Calculated properties

Formula & Space group & Case & Functional & Remark & Result \\
\hline
the transition state for diffusion of O into the Cu(111) surface & - & 2.0 O atoms/nm², between its most stable site up to 2.15 Å deep and that 2.15 to 4.3 Å deep & rev-vdW-DF2 & - & maximum host-atom displacement Δr$_{max}$ 0.33 Å; host-lattice strain energy 1.38 eV \\
low-density amorphous InGaZnO$_{4}$ (5.24 g/cm³) & - & Zn atom (neighbours O at 1.94, 2.06 and 2.17 Å; H at 1.61 Å; nearest metal Zn at 2.89 Å; 1.61 Å from the defect) at an O vacancy holding two H (charge 0; as two H on metals; the missing O was bonded to 2 Ga and 2 Zn; nearest metals Ga at 1.8 Å, Zn at 2.1 Å, Ga at 2.7 Å, Zn at 2.7 Å and Zn at 3.6 Å) & LAK on r2SCAN geometries & such values missed their lab check; a learned potential made the glass; includes a lasting rearrangement of the glass & ⁶⁷Zn quadrupolar coupling constant C_Q 25.4 MHz; EFG tensor asymmetry 0.73 \\
the reaction cyclo[CH(O)CH2CH2CHCHCH2CH2CH]* + O* → cyclo[CCH2CH2CH(O)CHCH2CH2CH]* + OH* on Rh(111) & - & - & optB88-vdW//rev-vdW-DF2 & the same calculation in rev-vdW-DF2 missed its lab check & reaction barrier referenced to the separately adsorbed reactants 1.16 eV \\
Ta(NMe2)5 adsorbed on amorphous Al2O3 with 7.2 F per nm² & - & coverage 0.45 × 10¹⁴ cm⁻², molecular state & r2SCAN+rVV10 & partly dissociated, with a bond stretched by over 18%; one small patch, and a learned potential made the glass; the surface is metastable, as it has a lower form; a bond of the surface opens & shortest Ta_ads–F_surf bond distance 2.28 Å; shortest N_ads–Al_surf bond distance 1.88 Å; largest change in Ta-N bond length on adsorption 0.385 Å; largest change in C-N bond length on adsorption 0.042 Å; largest change in C-H bond length on adsorption -0.013 Å \\
AlN (wurtzite), Be content 4.17% and Hf content 4.17% of cation sites & - & zero pressure, one Al$_{44}$Be$_{2}$Hf$_{2}$N$_{48}$ SQS & r2SCAN & the same calculation in r2SCAN+rVV10 missed its lab check & ε$_{∞}$ perpendicular to c 4.33; electronic dielectric constant along [0001] 4.54 \\
antipolar orthorhombic (Pbca) Hf0.5Zr0.5O2 with Al on 12.5% of the cation sites, Ce on 6.25% of the cation sites and compensating vacancies on 3.12% of the O sites & - & stress-free, one quasi-random Hf13Zr13Al4Ce2O62 cell & r2SCAN+rVV10 & not checked against measurements & total energy difference with respect to the polar Pca2_1 polymorph 1.1 meV per formula unit \\
amorphous HfO2 with 6.7 OH per nm² & - & reaction HfCl4 → HfCl3* + Cl* at a full inhibitor layer of butanethiol (bound by BuSH + OH* → C4H9S* + H2O; 3.3 per nm²), less one molecule per cell,, 1.19 nm² cell, gas at 10 Pa & transition-state theory on optB88-vdW//r2SCAN+rVV10 & not checked against measurements; one patch of a glass that a learned potential made; with estimated vibrations & common logarithm of the forward reaction rate coefficient (per second, from the adsorbed state) at 250 °C 1.9 \\
an adlayer of CH2CHCH2 on Ni/Si-terminated NiSi(010) (axes b < a < c) & - & 1.16 nm² cell & rev-vdW-DF2 & not checked against measurements & E$_{f}$ per adsorbate at 0.9 nm⁻² (average, referenced to CH$_{4}$(g) and H$_{2}$(g)) 1.59 eV; E$_{f}$ per adsorbate at 2.6 nm⁻² (average, referenced to CH$_{4}$(g) and H$_{2}$(g)) 1.68 eV; E$_{f}$ per adsorbate at 3.5 nm⁻² (average, referenced to CH$_{4}$(g) and H$_{2}$(g)) 1.87 eV; E$_{f}$ per adsorbate at 4.3 nm⁻² (average, referenced to CH$_{4}$(g) and H$_{2}$(g)) 2.04 eV; E$_{f}$ per adsorbate at 5.2 nm⁻² (average, referenced to CH$_{4}$(g) and H$_{2}$(g)) 2.35 eV; E$_{f}$ per adsorbate at 6.9 nm⁻² (average, referenced to CH$_{4}$(g) and H$_{2}$(g)) 2.92 eV \\
β-Ga$_{2}$O$_{3}$ & C2/m & F–vacancy complex (F$_\text{O}$–V$_\text{Ga}$), charge -1, spin 1/2, on the Ga site with 4 O at a mean 1.84 Å and the O site with 3 Ga at a mean 1.91 Å, about Cs symmetry, nucleus: O with 4 Ga at 1.88 to 2.10 Å, 2.73 Å from the atom with the most spin, mean of 2 alike & PBEsol on HSE06 geometries & - & Fermi contact hyperfine coupling a$_{iso}$ of ¹⁷O -2.33 MHz; b(¹⁷O) in A∥ = a + 2b -6.69 MHz; C$_{Q}$(¹⁷O) -2.18 MHz; N↑ − N↓ in the atom's Voronoi cell 0.038 electrons \\
Ru(0001) (clean surface) & - & (cyclopentadienyl)tris(dimethylamido)hafnium adsorbed on a full inhibitor layer of diethyl sulfide (bound by Et2S → C2H5S* + C2H5*; 2.5 per nm²), less one molecule per cell,, 1.57 nm² of surface per supercell & optB88-vdW//r2SCAN+rVV10 & not checked against measurements & adsorption energy for molecular (undissociated) adsorption, negative if favorable -1.64 eV \\
GaN (wurtzite), Mg content 8.33% and Ge content 8.33% of cation sites & - & zero pressure, one Ga$_{40}$Mg$_{4}$Ge$_{4}$N$_{48}$ SQS & r2SCAN & not checked against measurements & unit-cell parameter a 3.193 Å; lattice constant c 5.194 Å \\
the reaction Co(Me-amd)2(g) + 2/3 Si3H8(g) → CoSi2(s) + HMe-amd(g) + CH3NCNCH3(g) + 1/2 C2H4(g) + 8/3 H2(g) & - & HMe-amd: N,N'-dimethylacetamidine, Me-amd: N,N'-dimethylacetamidinate & ωB97M-V with measured sublimation enthalpies and rev-vdW-DF2's formation energy of the solid & this method missed its lab check & heat of reaction at 298 K (ΔH) -1.42 eV \\
HfSiO$_{4}$ & I4$_{1}$/amd & N replacing O (N$_\text{O}$), charge +3, spin 1, about C1 symmetry, nucleus: N with 1 O at 1.29 Å and 2 Hf at 2.52 to 2.89 Å, part of the defect and with the most spin & r2SCAN on HSE06 geometries & this charge is never the stable one; a lower, rearranged state exists & e²Qq/h (¹⁴N) 2.70 MHz; N↑ − N↓ in the atom's Voronoi cell 1.475 electrons \\
gas-phase dissociation TiCp(NH2) → Ti(NH2) + Cp & - & - & r2SCAN-D4//ωB97X-D3(BJ) & not checked against measurements & D_0 4.24 eV \\
Si & Fd$\bar{3}$m & Sb substituting for Si at an extrinsic stacking fault (ESF) on (111), 0 charge state, its own carrier present, heavy-doping regime & HSE06 on r2SCAN geometries (VASP) & not checked against measurements; the cell has little or no gap & segregation energy at the site closest to the fault plane (negative = bound) 0.002 eV; segregation energy at the lowest-energy site near the fault (negative = bound) -0.032 eV \\
wurtzite GaN with Sc on 25% of the cation sites, with the dopants filling adjacent basal planes in turn & - & stress-free, Ga36Sc12N48 cell, uniform polarization reversal through the layered hexagonal structure & r2SCAN+rVV10 & - & transition-state cell volume normalized per cation site 23.02 Å³; c/a ratio at the saddle point 1.294; calculated VBM–CBM gap (at the transition state) 1.59 eV \\
amorphous Si$_{3}$N$_{4}$ with 4.3 NH$_{2}$ and 4.3 NH per 100 Å² of surface & - & tricarbonyl(trimethylenemethane)ruthenium adsorbed on a full inhibitor layer of pivalic acid (bound by tBuCOOH + NH2* → C5H9O2* + NH3; 3.4 per nm²), less one molecule per cell,, 1.16 nm² of surface per supercell & r2SCAN+rVV10 & not checked against measurements; one patch of a glass that a learned potential made; the slab has a lower form & adsorption energy for molecular (undissociated) adsorption, negative if favorable -0.72 eV \\
GaN & P6$_{3}$mc & ordered alloy with In substituting for 1 of 2 Ga atoms, wurtzite-type, uncharged GaInN$_{2}$ cell in space group P3m1 with full (0001) monolayers of In, [0001] tensile loading with all other stresses relaxed to zero & HSE06 on r2SCAN geometries & not checked against measurements; earlier instabilities weren't tested & ideal tensile strength estimated at the r2SCAN peak strain 30.7 GPa \\
delta′-NbN & P6$_{3}$/mmc & geometry optimized at the r²SCAN level & PBEsol + Boltzmann transport with a constant relaxation time & the same calculation in r2SCAN missed its lab check on Hall coefficients for a constant mean free path; a component's sign depends on the scattering that is assumed & ordinary Hall coefficient R$_{0}$ at 295 K in a weak field parallel to a (negative for electron-like carriers) 2.50 ×10⁻¹⁰ m³/C; 295 K low-field ordinary Hall coefficient (B along c, electrons negative, holes positive) -1.05 ×10⁻¹⁰ m³/C; direction-averaged ordinary low-field Hall coefficient R$_{H}$ at 295 K (negative for electrons) 1.32 ×10⁻¹⁰ m³/C \\
bare W(110) & - & surface W atom (bonded to 10 W, and to Si of the adsorbate; level with the adsorbate-free surface's top heavy atom) beside reacted SiMe2(NMe2)2 (split into C5H15N2Si (on W) and CH3 (on W)), coverage 0.88 per nm² & PBEsol ΔSCF on r2SCAN+rVV10 geometries & its lab check passed, but had no case like this; other products may be lower & W 4f7/2 BE (vs. E$_{F}$, one-point calibration to experiment) 30.96 eV; ΔE$_{B}$(W 4f7/2) relative to the substrate line -0.43 eV \\
gas-phase ligand-exchange reaction SiF$_{4}$ + SiH$_{2}$Cl$_{2}$ → SiClF$_{3}$ + SiH$_{2}$ClF & - & - & transition-state theory with Eckart tunneling on r2SCAN-D4//ωB97X-D3(BJ) & not checked against measurements & log10 of the high-pressure-limit rate constant (cm³ molecule⁻¹ s⁻¹) at 100 °C -35.1; log10 of the high-pressure-limit rate constant (cm³ molecule⁻¹ s⁻¹) at 200 °C -30.6; log10 of the high-pressure-limit rate constant (cm³ molecule⁻¹ s⁻¹) at 300 °C -27.7; log10 of the high-pressure-limit rate constant (cm³ molecule⁻¹ s⁻¹) at 400 °C -25.6 \\
single Ir adatom on a pseudomorphic Pt overlayer two atomic layers thick on Ir(111) & - & - & transition-state theory on r2SCAN+rVV10 & not checked against measurements; functionals disagree on its spin; the added element's arrangement is assumed & k$_{hop}$ per path along the easiest direction (T = 25 °C) 1.1e+09 s⁻¹; k$_{hop}$ per path along the easiest direction (T = 100 °C) 4.6e+09 s⁻¹; k$_{hop}$ per path along the easiest direction (T = 250 °C) 2.4e+10 s⁻¹; k$_{hop}$ per path along the easiest direction (T = 400 °C) 5.9e+10 s⁻¹ \\
reaction [ReO$_{3}$Cl(H$_{2}$O)$_{2}$](aq) ⇌ [ReO$_{3}$Cl(OH)(H$_{2}$O)]⁻(aq) + H⁺(aq) & - & - & PBE0-D3(BJ)/SMD//B3LYP-D4 with no outer waters and a literature proton hydration energy & the same calculation in ωB97M-V/SMD missed its lab check; the method's mean absolute error on like measurements is 4.1 log units & −log K$_{a}$ at 25 °C 0.5 \\
TaN & P$\bar{6}$2m & geometry optimized at the r²SCAN level & HSE06 + Boltzmann transport with a constant mean free path & the same calculation in r2SCAN missed its lab check; the mean Hall coefficient's sign depends on the scattering that is assumed & ordinary Hall coefficient R$_{0}$ at 295 K in a weak field parallel to a (negative for electron-like carriers) -0.148 ×10⁻¹⁰ m³/C; 295 K low-field ordinary Hall coefficient (B along c, electrons negative, holes positive) -3.84 ×10⁻¹⁰ m³/C; direction-averaged ordinary low-field Hall coefficient R$_{H}$ at 295 K (negative for electrons) -1.38 ×10⁻¹⁰ m³/C \\
Pbcn-phase HfO$_{2}$ with Sn substituting 12.5% of the cations & - & zero pressure, one Hf$_{28}$Sn$_{4}$O$_{64}$ SQS & HSE06 on r2SCAN+rVV10 geometries & not checked against measurements & total energy difference with respect to the polar Pca2_1 polymorph -50.6 meV per formula unit \\
aqueous-phase scission of the tin–oxygen bond in Sn(OH)$_{3}$-OSn(OH)$_{3}$ (a molecular model for SnO$_{2}$) by HBr & - & with 3 extra waters treated explicitly, 1 mol L⁻¹ preassembled etchant, metal first coordinates the incoming group & PBE0-D3(BJ)/SMD//B3LYP-D4 & this method missed its lab check; includes the metal's uptake of water; the metal may hold too few waters; forms with a further bridge, which can be much lower, were left out & ΔG of the reactant complex vs. separated reactants (25 °C) -74.0 kJ/mol; free energy of TS1 (Sn–Br formation with H transfer) relative to the isolated reactants at 25 °C -50.2 kJ/mol; free energy at 25 °C of the intermediate with the bond unbroken and a new non-aqua ligand on the metal centre, relative to the isolated reactants -112.1 kJ/mol; Gibbs energy of the Sn–O cleavage transition state (TS2) at 25 °C measured from the reactants at infinite separation -68.2 kJ/mol; G$_{rel}$ of the product complex (25 °C, reference: infinitely separated reactants) -73.4 kJ/mol \\
solid Mo(C9H14Si)(CO)3 (C9H14Si has SMILES C[Si](C)(C)c1ccccc1) & - & molecular solid, P$\bar{1}$, 2 f.u. per primitive cell & rev-vdW-DF2 & - & ⟨Mo–C⟩ 2.249 Å; min. intermol. O-H dist. 2.44 Å; min. intermol. C-H dist. 2.79 Å; min. intermol. O-C dist. 3.10 Å; min. intermol. Mo-O dist. 4.31 Å \\
bare Mo(110) & - & F atom (in F5W; bonded to W) of the adsorbed product of the step WF6 → WF5* + F*, coverage 0.89 per nm² & RPBE ΔSCF on r2SCAN+rVV10 geometries & its lab check passed, but had no case like this; the product may have lower forms; a charge-transfer final state, so the main line may lie higher & F 1s BE (vs. E$_{F}$, one-point calibration to experiment) 683.24 eV \\
4H-SiC & P63mc & vacancy of Si, 4H polytype, charge -2, spin 1, on the quasi-cubic site of Si, about Cs symmetry, nucleus: Si with 4 C at 1.83 to 1.90 Å, 1.83 Å from the atom with the most spin & r2SCAN on HSE06 geometries & not fully relaxed & N↑ − N↓ in the atom's Voronoi cell 0.006 electrons \\
isolated K atom on substrate-free 1T-HfSe$_{2}$ single layer with a cross-layer Se vacancy pair on nearest-neighbour top and bottom sites & - & - & HSE06+rVV10 on r2SCAN+rVV10 geometries & not checked against measurements; the empty opening is metastable & out-of-plane migration barrier through the layer from the landing site 2.32 eV \\
interstitial hydrogen in an orthorhombic-phase Hf$_{0.5}$Zr$_{0.5}$O$_{2}$ stack with (001)-oriented tungsten top and bottom electrodes & - & 1.5 angstrom from the electrode's outer atomic plane at interface no. 2, 7.5×10¹³ per square centimetre & HSE06 & one site in one model & ΔN$_{Bader}$ of the electrode due to the defect (positive for electrons gained) -0.39; Bader partial charge of H -0.59 e \\
gadolinium-doped tetragonal Hf$_{0.5}$Zr$_{0.5}$O$_{2}$ (space group P42/nmc) with Gd on 18.8% of its cation sites and compensating vacancies on 4.69% of its O sites & - & zero pressure, one Hf$_{13}$Zr$_{13}$Gd$_{6}$O$_{61}$ SQS & HSE06 on r2SCAN+rVV10 geometries & not checked against measurements; the tetragonal cell is distorted, and is tetragonal only on average; nearer to cubic than to tetragonal; 4f levels left out & calculated VBM–CBM gap (counting any defect levels) 5.56 eV \\